First-principles data

Compound, Space group, Theory, Remark, ΔE_mix vs. P-3m1 Mg2CdO3 and P-3m1 Mg2ZnO3 [meV/atom]
Mg4ZnCdO6, "C2/m, No. 12", rev-vdW-DF2, doubtful: it includes the strain energy of another functional's geometry, 18.83